When one N atom replacing one O atom in amorphous In-Ga-Zn oxide (In:Ga:Zn atomic ratio 3:1:1) (on O site, pre-defect bond distances to Zn/In/In = 1.92/2.06/2.08 Å, E$_C$ − E$_F$ = 0, w.r.t. ½N$_2$ and ½O$_2$) is calculated with DD-PBE0 (remark: a learned potential made the glass; not checked against measurements, and a related check on crystals missed; one site in one model), the formation energy of the defect in the +1 charge state is 5.62 eV and the formation energy of the defect in the -1 charge state is 3.64 eV.

When BHOC(CH$_3$)(CHC(CH$_3$)(O)) adsorbed on the Ir(111) surface is calculated with optB88-vdW//rev-vdW-DF2 (remark: the same calculation in rev-vdW-DF2 missed its lab check; some starts fell apart, so it may be short-lived), the formation energy with BH$_3$(g), H$_2$O(g), CH$_4$(g) and H$_2$(g) as reference species is 1.87 eV.

When CH$_2$C(O)CHC(CH$_2$)O* on I-precovered Rh(111), 3.0 I nm⁻² (in-plane cell area 1.01 nm²) is calculated with rev-vdW-DF2 (remark: this method missed its lab check on clean surfaces), the energy of formation from CH$_4$(g), H$_2$O(g) and H$_2$(g) is 4.76 eV and the change in E$_{ads}$ with respect to the pristine surface (positive = less strongly bound) is 0.28 eV.

When a peroxide defect formed by hole self-trapping (charge state +2) in amorphous In-Ga-Zn-O (In:Ga:Zn = 1:4:1) (located within a few Å of an O atom contributing to the VBM, whose bonds were originally 1.90 Å to Ga and 1.91 and 1.98 Å to Zn, ε$_F$ at the CBM, relative to the defect-free host) is calculated with HISS (remark: a learned potential made the glass; not checked against measurements, and a related check on crystals missed; one site in one model; includes a lasting rearrangement of the glass), the formation energy of the defect in the +2 charge state is 5.54 eV.

We ran optB88-vdW//rev-vdW-DF2 on W(CH3C(CH2)(CH3)N)((CH3)3CN) adsorbed on Si-terminated tetragonal WSi2(112) (remark: the same calculation in rev-vdW-DF2 missed its lab check) and found that its formation energy relative to W(s), CH$_4$(g), NH$_3$(g) and H$_2$(g) is 3.66 eV.

When a-HfO$_2$/a-InGaZn$_4$O$_7$ interface with a nearby oxygen vacancy (site with 2 Hf and 1 Zn neighbors in amorphous HfO$_2$, 1.0 Å away from interface 1, electron chemical potential at the a-InGaZn$_4$O$_7$ VBM, with respect to O$_2$ molecules) is calculated with HSE06 (remark: one site in one model; a charge may be bound only by the small cell; not checked against measurements), the formation energy, charge state +1 is 2.63 eV.

We ran HSE06 on O-vacancy defect in amorphous InGaZnO$_4$ (mean across sites, E$_F$ at CBM, reservoir ½O$_2$) (remark: a learned potential made the glass; not checked against measurements; some of its traps are shallow in r2SCAN, and may ionise in a larger cell) and found that its formation energy of the defect in the 0 charge state is 3.50 eV.

When SiH$_2$Cl* on Si-terminated C54-TiSi$_2$(111) with 4.4 preadsorbed CH$_3$CH(CH$_3$)O* per nm² (in-plane cell area 1.36 nm²) is calculated with r2SCAN+rVV10//rev-vdW-DF2 (remark: the same calculation in rev-vdW-DF2 missed its lab check on clean surfaces; the surface itself rearranges; the layer has a lower arrangement that the search missed; the search may have missed a lower arrangement of the layer), the energy of formation from SiH$_4$(g), HCl(g) and H$_2$(g) is -0.16 eV and the change in E$_{ads}$ with respect to the pristine surface (positive = less strongly bound) is 1.17 eV.

We ran RPBE//rev-vdW-DF2 on Cp adsorbed on Si-terminated TaSi2(10-12) (remark: the same calculation in rev-vdW-DF2 missed its lab check) and found that its formation energy w.r.t. CH$_4$(g) + H$_2$(g) is 6.64 eV.

We ran optB88-vdW//rev-vdW-DF2 on the CCCH$_2$CHCHCCHCH ring adsorbed on Al/Ir-terminated IrAl(110) (remark: the same calculation in rev-vdW-DF2 missed its lab check) and found that its formation energy w.r.t. CH$_4$(g) + H$_2$(g) is 9.26 eV.

When RuO(chd) adsorbed on Ru(10-11) (chd: 1,3-cyclohexadiene) is calculated with rev-vdW-DF2 (remark: this method missed its lab check), the formation energy relative to Ru(s), CH$_4$(g), H$_2$O(g) and H$_2$(g) is 4.41 eV.

We ran RPBE//rev-vdW-DF2 on Ni(dmap) adsorbed on Al/Ni-terminated NiAl(110) (dmap: 1-dimethylamino-2-propoxide) (remark: the same calculation in rev-vdW-DF2 missed its lab check) and found that its ΔE$_f$ (vs. Ni(s), CH$_4$(g), H$_2$O(g), NH$_3$(g), H$_2$(g)) is 5.66 eV.

When CH$_2$CHC on Al-terminated Al$_3$Ta(110) is calculated with r2SCAN+rVV10//rev-vdW-DF2 (remark: the same calculation in rev-vdW-DF2 missed its lab check), the formation energy w.r.t. CH$_4$(g) + H$_2$(g) is 4.00 eV.

When OH on δ-Ni$_2$Si(100), Ni-terminated, in the b < a < c axis setting is calculated with r2SCAN+rVV10//rev-vdW-DF2 (remark: the same calculation in rev-vdW-DF2 missed its lab check), the formation energy w.r.t. H$_2$O(g) + H$_2$(g) is -0.80 eV.

We ran RPBE on r2SCAN geometries on Ti monovacancy in a-Ti$_{38}$B$_{25}$N$_{37}$ (averaged over the different sites) (remark: not checked against measurements; a learned potential made the glass; sites were chosen for an easy hop of the host's atom) and found that its E$_f$ (vs. bulk Ti) is 2.74 eV.

When NH adsorbed on the Mo(111) surface is calculated with rev-vdW-DF2 (remark: this method missed its lab check), the formation energy w.r.t. NH$_3$(g) + H$_2$(g) is -0.93 eV.